First-principles data

amorphous Ga-Zn oxide (Ga:Zn = 1:5), Zn atom (bonded to 4 O and 1 H; to 4 O without the defect; 1.88 Å from the defect) at an O vacancy with one H 2.8 Å away (charge -1; as H on metal; the missing O was bonded to 1 Ga and 2 Zn; the metals nearest to the vacant site are Zn at 1.5 Å, Ga at 1.6 Å, Zn at 1.9 Å, Zn at 3.2 Å and Zn at 3.5 Å)
functional: LAK on r2SCAN geometries
remark: such values missed their lab check; a learned potential made the glass; metals trap two of the electrons, and in HSE06 such forms are almost never as stable as charge +1
electric quadrupole interaction constant C_Q(⁶⁷Zn): -9.8 MHz

low-density amorphous structure of InGaZnO₄ at 4.75 grams per cubic centimetre, Zn atom (bonded to 4 O; 2.56 Å from the defect) at an O vacancy with one H 4.1 Å away (charge +1; as H on metal; the missing O was bonded to 2 Ga and 1 Zn; the metals nearest to the vacant site are Zn at 2.0 Å, Ga at 2.5 Å, Ga at 3.3 Å, In at 3.6 Å and In at 3.7 Å)
functional: LAK on r2SCAN geometries
remark: such values missed their lab check; a learned potential made the glass; includes a lasting rearrangement of the glass
electric quadrupole interaction constant C_Q(⁶⁷Zn): 29.8 MHz

a-Ga-Zn-O (cation ratio Ga:Zn = 1:1), Zn atom (bonded to 4 O; 3.65 Å from the defect) (the higher in coupling of 2 such) at interstitial H (charge +1; as a hydroxyl; nearest metals Ga at 2.4 Å, Zn at 2.4 Å, Ga at 3.0 Å, Zn at 3.1 Å and Zn at 3.5 Å)
functional: HSE06 on r2SCAN geometries
remark: such values missed their lab check; a learned potential made the glass
electric quadrupole interaction constant C_Q(⁶⁷Zn): 16.3 MHz

a-Ga-Zn-O (cation ratio Ga:Zn = 1:2), Zn atom (bonded to 3 O and 1 H; to 3 O without the defect; 1.74 Å from the defect) at interstitial H (charge -1; as H on metal; nearest metals Ga at 1.6 Å, Zn at 1.7 Å, Zn at 2.8 Å, Ga at 3.1 Å and Zn at 3.4 Å)
functional: HSE06 on r2SCAN geometries
remark: such values missed their lab check; a learned potential made the glass; usually not the lowest form at this charge; includes a lasting rearrangement of the glass
electric quadrupole interaction constant C_Q(⁶⁷Zn): -25.8 MHz

amorphous InGaZnO_x (In/Ga/Zn molar ratio 3/2/1), Zn atom (bonded to 5 O; 2.41 Å from the defect) at an O vacancy (charge +2; the missing O was bonded to 1 In, 2 Ga and 1 Zn; nearest metals Zn at 2.4 Å, Ga at 2.5 Å, In at 2.8 Å, Ga at 2.9 Å and Ga at 3.5 Å)
functional: LAK on r2SCAN geometries
remark: such values missed their lab check; a learned potential made the glass
electric quadrupole interaction constant C_Q(⁶⁷Zn): 25.2 MHz

amorphous In-Zn oxide (In:Zn = 1:3), Zn atom (bonded to 5 O; 3.39 Å from the defect) at an O vacancy holding one H (charge -1; as H on metal; the missing O was bonded to 1 In and 3 Zn; nearest metals Zn at 1.9 Å, Zn at 2.0 Å, Zn at 2.1 Å, In at 2.2 Å and Zn at 3.1 Å)
functional: LAK on r2SCAN geometries
remark: such values missed their lab check; a learned potential made the glass; it may ionize in a larger cell; metals trap two of the electrons, and in HSE06 such forms are almost never as stable as charge +1
electric quadrupole interaction constant C_Q(⁶⁷Zn): 20.4 MHz

amorphous In-Ga-Zn oxide (In:Ga:Zn = 2:1:3), Zn atom (bonded to 4 O; 3.27 Å from the defect) at an O vacancy holding one H (charge -1; as H on metal; the missing O was bonded to 2 In and 2 Zn; nearest metals Zn at 1.8 Å, Zn at 1.9 Å, In at 2.4 Å, In at 3.1 Å and Zn at 3.5 Å)
functional: LAK on r2SCAN geometries
remark: such values missed their lab check; a learned potential made the glass; the structure isn't a minimum in HSE06; it may ionize in a larger cell; metals trap two of the electrons, and in HSE06 such forms are almost never as stable as charge +1
electric quadrupole interaction constant C_Q(⁶⁷Zn): 22.3 MHz

amorphous InGaZnO_x (In/Ga/Zn molar ratio 1/1/4), Zn atom (bonded to 4 O at 1.91 to 2.09 Å), defect-free, quenched sample 5
functional: r²SCAN
remark: such values missed their lab check; a learned potential made the glass
electric quadrupole interaction constant C_Q(⁶⁷Zn): 46.5 MHz
electric field gradient asymmetry parameter: 0.15

amorphous InGaZnO_x (In/Ga/Zn molar ratio 5/1/6), Zn atom (bonded to 5 O; 2.78 Å from the defect) at an O vacancy holding one H (charge -1; as H on metal; the missing O was bonded to 1 In and 2 Zn; nearest metals Zn at 1.9 Å, Zn at 2.0 Å, In at 2.4 Å, In at 2.7 Å and Zn at 2.8 Å)
functional: LAK on r2SCAN geometries
remark: such values missed their lab check; a learned potential made the glass; metals trap two of the electrons, and in HSE06 such forms are almost never as stable as charge +1
electric quadrupole interaction constant C_Q(⁶⁷Zn): -23.3 MHz

a-In-Zn-O (cation ratio In:Zn = 2:1), Zn atom (bonded to 4 O; 3.84 Å from the defect) at an O vacancy with one H 2.8 Å away (charge -1; as H on metal; the missing O was bonded to 3 In; the metals nearest to the vacant site are In at 1.4 Å, Zn at 2.0 Å, Zn at 2.4 Å, In at 2.5 Å and Zn at 3.2 Å)
functional: LAK on r2SCAN geometries
remark: such values missed their lab check; a learned potential made the glass; the structure isn't a minimum in HSE06; it may ionize in a larger cell; metals trap two of the electrons, and in HSE06 such forms are almost never as stable as charge +1
electric quadrupole interaction constant C_Q(⁶⁷Zn): 18.1 MHz

a-In-Zn-O (cation ratio In:Zn = 1:5), Zn atom (bonded to 4 O; 2.09 Å from the defect) at an O vacancy (charge +2; the missing O was bonded to 4 Zn; nearest metals Zn at 2.1 Å, Zn at 2.4 Å, Zn at 2.5 Å, Zn at 3.1 Å and Zn at 3.2 Å)
functional: r²SCAN
remark: such values missed their lab check; a learned potential made the glass; includes a lasting rearrangement of the glass
electric quadrupole interaction constant C_Q(⁶⁷Zn): 38.8 MHz
electric field gradient asymmetry parameter: 0.19

a-In-Zn-O (cation ratio In:Zn = 1:2), Zn atom (bonded to 4 O; 3.03 Å from the defect) at interstitial H (charge -1; as a hydroxyl; nearest metals Zn at 2.4 Å, In at 2.5 Å, Zn at 2.6 Å, In at 2.7 Å and Zn at 2.7 Å)
functional: LAK on r2SCAN geometries
remark: such values missed their lab check; a learned potential made the glass; it may ionize in a larger cell; metals trap two of the electrons, and in HSE06 such forms are almost never as stable as charge +1
electric quadrupole interaction constant C_Q(⁶⁷Zn): -7.9 MHz

amorphous InGaZnO_x (In/Ga/Zn molar ratio 2/1/2), Zn atom (bonded to 4 O at 1.91 to 2.13 Å), defect-free, quenched sample 7
functional: r²SCAN
remark: such values missed their lab check; a learned potential made the glass
electric quadrupole interaction constant C_Q(⁶⁷Zn): 19.4 MHz
electric field gradient asymmetry parameter: 0.88

amorphous InGaZnO_x (In/Ga/Zn molar ratio 1/3/2), Zn atom (bonded to 5 O; 3.43 Å from the defect) at an O vacancy (charge +2; the missing O was bonded to 2 Ga and 1 Zn; nearest metals Ga at 1.9 Å, Zn at 2.6 Å, Ga at 2.6 Å, Ga at 3.3 Å and Zn at 3.4 Å)
functional: LAK on r2SCAN geometries
remark: such values missed their lab check; a learned potential made the glass
electric quadrupole interaction constant C_Q(⁶⁷Zn): -33.8 MHz

amorphous InGaZnO_x (In/Ga/Zn molar ratio 10/1/1), Zn atom (bonded to 5 O at 2.02 to 2.27 Å), defect-free, quenched sample 6
functional: HSE06 on r2SCAN geometries
remark: such values missed their lab check; a learned potential made the glass
electric quadrupole interaction constant C_Q(⁶⁷Zn): 16.7 MHz

amorphous In-Zn oxide (In:Zn = 5:1), Zn atom (bonded to 4 O; 3.58 Å from the defect) at interstitial H (charge -1; as H on metal; nearest metals In at 1.9 Å, In at 2.0 Å, Zn at 2.7 Å, In at 3.2 Å and In at 3.4 Å)
functional: LAK on r2SCAN geometries
remark: such values missed their lab check; a learned potential made the glass; usually not the lowest form at this charge
electric quadrupole interaction constant C_Q(⁶⁷Zn): 30.3 MHz

amorphous InGaZnO_x (In/Ga/Zn molar ratio 1/3/6), Zn atom (neighbours O at 1.90, 1.92, 2.00 and 2.13 Å; nearest metal Zn at 2.78 Å; 2.34 Å from the defect) at an O vacancy (charge +2; the missing O was bonded to 1 Ga and 2 Zn; nearest metals Zn at 2.3 Å, Zn at 2.4 Å, Ga at 2.5 Å, Zn at 2.9 Å and Ga at 3.0 Å)
functional: r²SCAN
remark: such values missed their lab check; a learned potential made the glass; the sign means little, as η is near 1
electric quadrupole interaction constant C_Q(⁶⁷Zn): -28.3 MHz
electric field gradient asymmetry parameter: 0.99

amorphous InGaZnO_x (In/Ga/Zn molar ratio 5/1/3), Zn atom (bonded to 4 O; 3.96 Å from the defect) at an O vacancy (charge 0; the missing O was bonded to 4 In; nearest metals In at 1.8 Å, In at 1.9 Å, In at 1.9 Å, In at 3.6 Å and In at 3.7 Å)
functional: LAK on r2SCAN geometries
remark: such values missed their lab check; a learned potential made the glass
electric quadrupole interaction constant C_Q(⁶⁷Zn): 18.8 MHz

amorphous InGaZnO_x (In/Ga/Zn molar ratio 4/1/1), Zn atom (bonded to 4 O at 1.97 to 2.08 Å), defect-free, quenched sample 5
functional: HSE06 on r2SCAN geometries
remark: such values missed their lab check; a learned potential made the glass
electric quadrupole interaction constant C_Q(⁶⁷Zn): -14.1 MHz

amorphous Ga-Zn oxide (Ga:Zn = 2:1), Zn atom (bonded to 4 O; 2.52 Å from the defect) at interstitial H (charge -1; as a hydroxyl; nearest metals Ga at 2.5 Å, Zn at 2.5 Å, Zn at 2.5 Å, Zn at 2.6 Å and Ga at 2.7 Å)
functional: r²SCAN
remark: such values missed their lab check; a learned potential made the glass; metals trap two of the electrons; includes a lasting rearrangement of the glass
electric quadrupole interaction constant C_Q(⁶⁷Zn): 22.4 MHz
electric field gradient asymmetry parameter: 0.86

amorphous In-Ga-Zn oxide (In:Ga:Zn = 1:4:1), Zn atom (bonded to 4 O; 3.89 Å from the defect) at an O vacancy with one H 3.1 Å away (charge -1; as H on metal; the missing O was bonded to 3 Ga; the metals nearest to the vacant site are Ga at 1.6 Å, Ga at 2.3 Å, Ga at 2.6 Å, Ga at 3.0 Å and Zn at 3.2 Å)
functional: LAK on r2SCAN geometries
remark: such values missed their lab check; a learned potential made the glass; it may ionize in a larger cell; metals trap two of the electrons, and in HSE06 such forms are almost never as stable as charge +1; includes a lasting rearrangement of the glass
electric quadrupole interaction constant C_Q(⁶⁷Zn): 23.7 MHz